Computed values

crystal & space group & system & theory & remark & substitution energy [eV] \\
\hline
Y4P3Se & I4/mmm & Hf incorporated on the Y sublattice (Hf_{Y}) (next to 5 P and 1 Se), 1 in 16 & r2SCAN-L & doubtful: it includes the strain energy of another functional's geometry & 1.5 \\
Ba2HgO2Br2 & C2/m & Te substituting for Br, 1 in 8 & r2SCAN+rVV10 & - & 3.1 \\
θ-TaN & P-6m2 & Re substituting for Ta, 1 in 18 & hybrid DFT (HSE06) & - & 4.0 \\
V3Sn & P4/mmm & Pb substituting for Sn, 1 in 8 & DFT (PBEsol) & - & 1.3 \\
CrGa2AlO6 & R3 & Sn incorporated on the Cr sublattice (Sn_{Cr}), 1 in 4 & hybrid DFT (HSE06) & doubtful: it includes the strain energy of another functional's geometry & 4.9 \\
In6N2P3As & Cm & Te incorporated on the As sublattice (Te_{As}), 1 in 4 & r2SCAN+D4 & doubtful & 0.1 \\
Zr5Ge3N & P63/mcm & B substituting for N, 1 in 4 & SG4 & doubtful: it includes the strain energy of another functional's geometry & 2.8 \\
Sr5Mg & R32 & La incorporated on the Sr sublattice (La_{Sr}) (next to 3 Mg and 9 Sr), 1 in 20 & DFT (r2SCAN) & - & 0.4 \\
C14 ZrV2 & - & Mo incorporated on the vanadium sublattice (Mo_{V}) (site 2 of 2), 1 in 24 & SOGGA & doubtful: it includes the strain energy of another functional's geometry & -0.5 \\
Cr3Si-type Nb3Pt & - & Mn incorporated on the Pt sublattice (Mn_{Pt}), 1 in 8 & DFT (PBEsol) & - & 1.3 \\
MgCu2SiSe4 & Pmn21 & C incorporated on the Si sublattice (C_{Si}), 1 in 4 & MACE-MPA-0 (machine-learned potential) & - & 3.9 \\
D03 Fe3Ga & Fm-3m & Sc incorporated on the Fe sublattice (Sc_{Fe}) (next to 8 Fe), 1 in 24 & r2SCAN+rVV10 & doubtful: it includes the strain energy of another functional's geometry & 0.5 \\
SnSi6C2Ge5 & P1 & Sb substituting for Ge (site 1 of 5), 1 in 10 & r2SCAN+SOC & doubtful: it includes the strain energy of another functional's geometry & 1.1 \\
A15 Mo3Al & - & Pd incorporated on the Mo sublattice (Pd_{Mo}), 1 in 24 & PET-OMAD-S (machine-learned potential) & - & 0.7 \\
Ta5Nb3C8 & P4/mmm & Pb substituting for Ta (site 2 of 2), 1 in 10 & hybrid DFT (HSE06) & - & 8.3 \\
La7Bi2SbN2 & I4/mmm & As incorporated on the Bi sublattice (As_{Bi}), 1 in 4 & PET-OMat-S (machine-learned potential) & - & -0.3 \\
Cs2AgAuCl6 & I4/mmm & F substituting for Cl (next to 1 Ag), 1 in 24 & SevenNet-0 (machine-learned potential) & - & -0.9 \\
InAlPSb & Pmc21 & Sn incorporated on the Sb sublattice (Sn_{Sb}), 1 in 8 & SCAN+rVV10 & doubtful: it includes the strain energy of another functional's geometry & 0.6 \\
CaYPt4Sn2 & P-6m2 & Au substituting for Pt (next to 3 Ca, 4 Pt, 3 Sn and 1 Y), 1 in 16 & r2SCAN-L & doubtful: it includes the strain energy of another functional's geometry & 0.5 \\
ScZr2P & Cmcm & Sb incorporated on the P sublattice (Sb_{P}), 1 in 6 & MS-PBEl & doubtful: it includes the strain energy of another functional's geometry & 1.5 \\
Ca2Pt3PdZn4 & P-4m2 & Au incorporated on the Zn sublattice (Au_{Zn}) (site 2 of 3), 1 in 16 & DFT (r2SCAN) & - & 0.6 \\
scheelite-type yttrium orthovanadate & - & Er incorporated on the Y sublattice (Er_{Y}), 1 in 8 & DFT (PBEsol) & - & 0.8 \\
In6As5Sb & P-1 & S incorporated on the As sublattice (S_{As}) (site 2 of 3), 1 in 10 & DFT (r2SCAN) & - & -1.1 \\
NaScBi2O6 & R3 & Te incorporated on the Bi sublattice (Te_{Bi}) (site 1 of 2), 1 in 8 & revTPSS & doubtful: it includes the strain energy of another functional's geometry & -0.6 \\
Co3Si & P63/mmc & Cu incorporated on the Co sublattice (Cu_{Co}), 1 in 18 & PET-OMat-S (machine-learned potential) & - & 0.4 \\
SrTiO3 & Imma & Ni substituting for Ti, 1 in 6 & hybrid DFT (HSE06) & doubtful: it includes the strain energy of another functional's geometry & 8.4 \\
AgHg2GaTe4 & I-42m & Cu incorporated on the Hg sublattice (Cu_{Hg}), 1 in 8 & SevenNet-l3i5 (machine-learned potential) & - & 0.2 \\
FeAl & Pm-3m & Zn substituting for Fe, 1 in 16 & MACE-MPA-0 (machine-learned potential) & - & 0.6 \\
Al (aluminum) & I4/mmm & In on a lattice site (In_{Al}), 1 in 36 & DFT (PBEsol) & - & 0.7 \\
AgAu2InSb2 & P-4m2 & Pb incorporated on the Ag sublattice (Pb_{Ag}), 1 in 4 & DFT (r2SCAN) & - & 0.0 \\
TaSn2S3Se3 & P3m1 & As incorporated on the Se sublattice (As_{Se}) (site 1 of 3), 1 in 12 & r2SCAN+rVV10+SOC & doubtful: it includes the strain energy of another functional's geometry & 1.6 \\
BaPtN & P42/mmc & Au substituting for Pt, 1 in 8 & GAM & - & 1.4 \\